Calculated properties

Ge(111) covered by 1 ML F (one per top Ge atom), etch step (*Ge)3GeF + MeOH(g) → (*Ge)3Ge(OCH3) + HF(g) (MeOH replacing F), 1.25 nm² surface cell; ωB97M-V//r²SCAN+rVV10 with a CCSD(T) cluster correction (remark: r2SCAN+rVV10 missed its lab check on barriers); activation barrier (from the adsorbed state) 0.56 eV; transition-state energy (relative to the separated reactants) -0.11 eV; reverse barrier (from the adsorbed products) 0.47 eV; overall barrier (largest rise from any state to a later one, desorption included) 0.56 eV
β-phase Si<sub>3</sub>N<sub>4</sub> (10-10) surface functionalized with NH<sub>2</sub> at 4.5 groups/nm² and NH at 4.5 groups/nm², etch step (*N)2SiF2 + HCl(g) → (*N)SiClF2 + *NH (HCl breaking the Si-N back bond; once the site has reacted with 1 HF), 1.32 nm² surface cell; rev-vdW-DF2//r²SCAN+rVV10 (remark: r2SCAN+rVV10 missed its lab check on barriers; a higher saddle may lie on the way; a proton is already shared or passed in the adsorbed state; the saddle covers only a later part of the step); activation barrier (from the adsorbed state) 2.21 eV